Q: What does r2SCAN meta-GGA give for Sn₃Sr in #166?
A: The root-mean-square Fermi velocity is 5.68 10⁵ m/s and the ratio of the middle to the lowest plasma frequency is 1.0.

Task: estimate the r2SCAN meta-GGA result for Pt₃RuCsP₂ in #139.
Answer: root-mean-square Fermi velocity 3.61 10⁵ m/s and ratio of the middle to the lowest plasma frequency 5.9

Q: What does r2SCAN meta-GGA give for SnNbS2 in P63/mmc?
A: The root-mean-square Fermi velocity is 7.78 10⁵ m/s.

Task: estimate the r2SCAN meta-GGA result for IrBaP in #198.
Answer: root-mean-square Fermi velocity 4.30 10⁵ m/s

Task: estimate the r2SCAN meta-GGA result for Bi₂NiSe in #166.
Answer: root-mean-square Fermi velocity 5.39 10⁵ m/s and ratio of the middle to the lowest plasma frequency 3.9

Q: What does r2SCAN meta-GGA give for WRuP in Pnma?
A: The root-mean-square Fermi velocity is 2.81 10⁵ m/s.

Q: What does r2SCAN meta-GGA give for Co2Si-type Fe₂P?
A: The root-mean-square Fermi velocity is 2.11 10⁵ m/s and the excess of the majority spin's squared plasma frequency over the minority's is 0.9 eV².

Q: What does r2SCAN meta-GGA give for D88 Zr₅Si₃?
A: The root-mean-square Fermi velocity is 3.98 10⁵ m/s.

Q: What does r2SCAN meta-GGA give for AlY₅Ge₂ in #63?
A: The root-mean-square Fermi velocity is 1.35 10⁵ m/s.

Task: estimate the r2SCAN meta-GGA result for MnZrAs in #216.
Answer: root-mean-square Fermi velocity 1.54 10⁵ m/s and excess of the majority spin's squared plasma frequency over the minority's -3.3 eV²

Task: estimate the r2SCAN meta-GGA result for PdZrAs in #62.
Answer: root-mean-square Fermi velocity 2.93 10⁵ m/s and ratio of the highest to the lowest plasma frequency 1.31

Q: What does r2SCAN meta-GGA give for NiSc₂B₂ in #65?
A: The root-mean-square Fermi velocity is 4.70 10⁵ m/s and the ratio of the middle to the lowest plasma frequency is 1.9.

Task: estimate the r2SCAN meta-GGA result for TaSeS in P3m1.
Answer: root-mean-square Fermi velocity 5.62 10⁵ m/s and mean plasma frequency within the layers in r2SCAN 5.43 eV

Q: What does r2SCAN meta-GGA give for Zn₄Y₃Te in #166?
A: The root-mean-square Fermi velocity is 4.03 10⁵ m/s and the ratio of the middle to the lowest plasma frequency is 1.4.

Q: What does r2SCAN meta-GGA give for NiNb₄P in #124?
A: The root-mean-square Fermi velocity is 2.64 10⁵ m/s.

Q: What does r2SCAN meta-GGA give for IrPtSe₄ in #10?
A: The root-mean-square Fermi velocity is 6.52 10⁵ m/s and the difference between the highest and the lowest plasma frequency in r2SCAN is 1.21 eV.

Q: What does r2SCAN meta-GGA give for L12 Fe₃Ge?
A: The root-mean-square Fermi velocity is 6.46 10⁵ m/s and the excess of the majority spin's squared plasma frequency over the minority's is 25.1 eV².

Task: estimate the r2SCAN meta-GGA result for AlIr₂Y₂Ge₃ in #71.
Answer: root-mean-square Fermi velocity 4.29 10⁵ m/s

Task: estimate the r2SCAN meta-GGA result for W₃LiO₉ in #123.
Answer: root-mean-square Fermi velocity 7.48 10⁵ m/s

Q: What does r2SCAN meta-GGA give for In₂ZrSc₃N₂ in #156?
A: The root-mean-square Fermi velocity is 4.66 10⁵ m/s and the ratio of the middle to the lowest plasma frequency is 3.8.

Task: estimate the r2SCAN meta-GGA result for Sn₃La₅ in #140.
Answer: root-mean-square Fermi velocity 2.25 10⁵ m/s and ratio of the middle to the lowest plasma frequency 1.0

Q: What does r2SCAN meta-GGA give for Ga₂Cu₅Nb₆ in #19?
A: The root-mean-square Fermi velocity is 1.23 10⁵ m/s.

Q: What does r2SCAN meta-GGA give for ReZr₁₀Sb₅ in #97?
A: The root-mean-square Fermi velocity is 2.42 10⁵ m/s.

Task: estimate the r2SCAN meta-GGA result for Ru₃Fe in #194.
Answer: root-mean-square Fermi velocity 4.59 10⁵ m/s